Br-adsorbed Al(110) (θ = 8.9 Br/nm², initially adsorbate-free surface), removal of one surface atom as AlBr(g), 0.90 nm² supercell by r2SCAN+rVV10 (remark: not checked against measurements; a rebuilt layer, which a real surface needn't reach; an upper bound) -> removal energy at the easiest site found, with any ligands taken from the surface 2.44 eV
Br-adsorbed Cu(111) (θ = 6.1 Br/nm², initially adsorbate-free surface), removal of one surface atom as Cu(g), 0.66 nm² supercell by RPBE//r2SCAN+rVV10 (remark: not checked against measurements; an upper bound) -> removal energy at the easiest site found, with any ligands taken from the surface 3.30 eV
single layer of MoS2 in which 8.6 sulfur atoms per nm² have each been exchanged for 2 O, removal of one surface atom as SO2(g), 1.40 nm² supercell by rev-vdW-DF2//r2SCAN+rVV10 (remark: not checked against measurements; a rebuilt layer, which a real surface needn't reach; an upper bound) -> removal energy at the easiest site found, with any ligands taken from the surface 0.16 eV
germanium (100) surface, initially bare with p(2×2) buckled dimers, after adsorption of 3.1 × 10¹⁴ HF molecules/cm², removal of one surface atom as GeF(g), 1.28 nm² supercell by r2SCAN+rVV10 (remark: not checked against measurements; an upper bound) -> removal energy at the easiest site found, with any ligands taken from the surface 4.97 eV
Br-adsorbed Ir(111) (θ = 11.8 Br/nm², initially adsorbate-free surface), removal of one surface atom as IrBr2(g), 0.76 nm² supercell by RPBE//r2SCAN+rVV10 (remark: not checked against measurements; a rebuilt layer, which a real surface needn't reach; an upper bound) -> removal energy at the easiest site found, with any ligands taken from the surface 2.21 eV
Br-adsorbed Si(100) (θ = 8.5 Br/nm², clean starting surface: p(2×2), buckled dimers), removal of one surface atom as SiBr4(g), 1.18 nm² supercell by r2SCAN+rVV10 (remark: not checked against measurements; a rebuilt layer, which a real surface needn't reach; an upper bound) -> removal energy at the easiest site found, with any ligands taken from the surface 2.08 eV
hydroxylated anatase TiO2(001) surface bearing 4.7 terminal OH/nm², after 4.7 OH/nm² were substituted by Br, removal of one surface atom as TiBr4(g), 1.28 nm² supercell by rev-vdW-DF2//r2SCAN+rVV10 (remark: not checked against measurements; an upper bound) -> removal energy at the easiest site found, with any ligands taken from the surface 5.53 eV
AlN(10-10), with one F on each top Al and one H on each top N, after adsorbing 2.2 HF per nm², removal of one surface atom as AlF3(g), 0.93 nm² supercell by RPBE//r2SCAN+rVV10 (remark: not checked against measurements; a rebuilt layer, which a real surface needn't reach; an upper bound) -> removal energy at the easiest site found, with any ligands taken from the surface 3.26 eV
rearranged form of amorphous InGaZnO4 with OH, after replacing 6.9 OH per nm² by F, removal of one surface atom as GaF3(g), 1.16 nm² cell by HSE06//r2SCAN+rVV10 (remark: not checked against measurements; an upper bound; one patch of a glass that a learned potential made) -> removal energy at the easiest site found, with any ligands taken from the surface 5.58 eV
F adsorbed on clean TiN(100), coverage 8.4 nm⁻², removal of one surface atom as TiF(g), 0.71 nm² supercell by rev-vdW-DF2//r2SCAN+rVV10 (remark: not checked against measurements; an upper bound) -> removal energy at the easiest site found, with any ligands taken from the surface 7.71 eV
O-adsorbed Rh(100) (θ = 13.9 O/nm², initially adsorbate-free surface), removal of one surface atom as Rh(g), 1.15 nm² supercell by rev-vdW-DF2//r2SCAN+rVV10 (remark: not checked against measurements; a rebuilt layer, which a real surface needn't reach; an upper bound; its electronic state is in doubt; r2SCAN+rVV10's magnetism here may be an artefact) -> removal energy at the easiest site found, with any ligands taken from the surface 8.03 eV
rearranged configuration of clean monoclinic HfO2(001) after HF adsorption at 17.1 molecules/nm², removal of one surface atom as HfF4(g), 1.05 nm² supercell by rev-vdW-DF2//r2SCAN+rVV10 (remark: not checked against measurements; a rebuilt layer, which a real surface needn't reach; an upper bound) -> removal energy at the easiest site found, with any ligands taken from the surface 2.49 eV